Calculated properties

According to harmonic transition-state theory on r2SCAN+rVV10//rev-vdW-DF2, TiI4* → TiI3* + I* on Si-terminated C54-TiSi2(111) with preadsorbed CH3 at 8.8 nm⁻² (1.36 nm² surface supercell) (remark: the same calculation in rev-vdW-DF2 missed its lab check on clean surfaces' barriers; the surface itself rearranges; the layer rearranges into a higher form than its reference, and a lower one may exist; may include a further rebuilding of the surface; may be too fast, as any rise to the separated fragments isn't counted) has a log10(k_1/s⁻¹), forward step, T = 200 °C of -0.7, a log10(k_1/s⁻¹), forward step, T = 300 °C of 1.5, a log10(k_1/s⁻¹), forward step, T = 400 °C of 3.1 and a common logarithm of the reaction probability per surface collision from the gas phase at 300 °C, layer blocking not included of -10.0.
According to TASK, an O vacancy with added H near the interface of monoclinic HfO2(001) on amorphous SiO2 (0.2 Å into the monoclinic HfO2 from interface 1) (remark: one site in one model; the passivant doesn't stay bonded at the defect; the defect moves or rebonds away from this site; includes a wider rearrangement of the stack; its depth differs with its charge; the same calculation in HSE06 missed its lab check) has an E_t − E_V (+3/+1, m-HfO2) of 3.25 eV.
At the DFT (LDA) level, perovskite-phase LaLuO3 (monodomain P-1 phase under 0% (110) epitaxial strain, pseudocubic axes chosen so that a ≤ b, 0 K, lattice vectors fixed) (remark: not checked against measurements) shows a lowest principal static dielectric constant of 25.6, an intermediate principal static dielectric constant of 28.7 and a highest principal value of the static permittivity tensor of 35.2.
At the DFT-r2SCAN level, F on O's site in alpha-Al2O3 [R-3c] (net spin 0 μB at charge +1 and 1 μB at charge 0) (remark: one charge is never the lowest (negative U); one charge would lose its carrier to a band; this method missed its lab check) shows a donor level (1+/0) above E_v of 7.26 eV and a donor level (1+/0) below E_c of -0.10 eV.
At the optB88-vdW//rev-vdW-DF2 level, PF* on Co/Si-terminated CoSi2(110) (remark: the same calculation in rev-vdW-DF2 missed its lab check) shows a formation energy relative to HF(g), PH3(g) and H2(g) of -1.01 eV.
At the LAK on r2SCAN geometries level, a Ga atom (with a share of the trapped electrons; neighbours O at 1.86, 1.93 and 2.08 Å; nearest metal Ga at 2.42 Å; 3.12 Å from the defect) at an O vacancy holding one H (charge -1; as H on metal; the missing O was bonded to 2 Ga; nearest metals Ga at 1.9 Å, Ga at 2.3 Å, Zn at 2.6 Å, Ga at 2.9 Å and Zn at 3.0 Å) in amorphous In-Ga-Zn-O (In:Ga:Zn = 1:4:1) (remark: such values missed their lab check; a learned potential made the glass; metals trap two of the electrons, and in HSE06 such forms are almost never as stable as charge +1) shows a ⁷¹Ga QCC (C_Q) of 36.1 MHz and an EFG tensor asymmetry of 0.39.
At the LC-ωPBE-D3(BJ)/SMD//B3LYP-D4 level, the aqueous cleavage of the Si-N bond of Si(OSiH3)3-NHSiH3 (a cluster model of silicon oxynitride) by OH⁻ with N(CH3)4⁺ (3 further explicit waters, etchant at 1 mol/L, its parts already together, associative path) (remark: this method missed its lab check; ωB97M-V's Si-N barriers are far below those from measured etch rates) shows an activation free energy at 25 °C (largest rise from the reactants or any earlier minimum) of 48.2 kJ/mol and a lg(k/s⁻¹) per bond from Eyring theory at 25 °C and c(preassociated etchant) = 1 mol/L of 4.4.
At the r2SCAN+rVV10 level, the reaction Ge-Se + NH3 → Ge-NH2 + H-Se of one molecule with one Ge-Se bond in GeSe glass (avg. over 3 typical bond sites) (remark: barely checked against measurements; a learned potential made the glass; probably about 0.2 eV too low, to judge by coupled cluster on molecules; many such bonds gave no path; at some sites the attacked bond doesn't fully break; a higher saddle may lie on the way; at some sites a higher saddle may lie on the way; at some sites it includes the molecule's move from another atom, where it may react more easily) shows an E_act with respect to the molecule's most favorable state next to the bond of 1.57 eV.
At the DFT-r2SCAN level, an O atom (neighbours Zn at 1.91 Å (which has 4 O), Zn at 1.97 Å (3 O), In at 2.04 Å (4 O); 2.39 Å from the defect) at an O vacancy (charge 0; the missing O was bonded to 2 In and 2 Zn; nearest metals Zn at 1.6 Å, Zn at 1.8 Å, In at 1.8 Å, In at 2.5 Å and Zn at 3.7 Å) in amorphous In-Ga-Zn oxide (In:Ga:Zn = 3:1:1) (remark: such values missed their lab check; a learned potential made the glass) shows a ¹⁷O quadrupole coupling C_Q (eQV_zz/h) of 5.06 MHz and an EFG tensor asymmetry of 0.72.
At the r2SCAN on HSE06 geometries level, the (Al_Si + Li_i) complex in α-quartz SiO2 [P3_221, no. 154] (charge -1, spin 1/2, about C1 symmetry, nucleus: Si with 4 O at 1.65 to 1.73 Å, with the most spin) (remark: this charge is never the stable one) shows a site spin magnetisation (Voronoi-cell integration) of 0.309 electrons.
According to optB88-vdW on rev-vdW-DF2 geometries, an ordered monolayer of the thiol C18H38S (R-SH → RS* + ½ H2, R = octadecyl) on adsorbate-free RuAl(110) (molecules packed at 3.99 per nm², 1 to a cell) (remark: not checked against measurements; r2SCAN+rVV10's magnetism here may be an artefact) has a ΔE_rxn per molecule (vs uncoated surface + gas, negative if favourable) of -4.16 eV.
According to a mean-field microkinetic model on RPBE//rev-vdW-DF2 (worse than guessing on published processes), thermal atomic layer deposition of Pt on Pt(111) from PtF6 and NH3, with PtF6 dosed first (doses: 10 Pa for 2 s then 100 Pa for 10 s, with 5 s purges) (remark: this model missed its lab check; saturation is unsure, as dense layers rebuild the surface; no growth of Pt, with solid PtF4 favoured; that may be false, as this functional puts deposition too far uphill) has a net Pt deposition per ALD cycle at 100 °C of 0.00 atoms/nm².